DFT results

DD-PBE0 on HSE06 geometries run on c-Si, B_i center, charge 0, spin 1/2, about Cs symmetry, nucleus: Si with 4 Si at 2.33 to 2.36 Å, 3.26 Å from the atom with the most spin (remark: this charge is never the stable one) finished: local spin population from Voronoi analysis = 0.134 electrons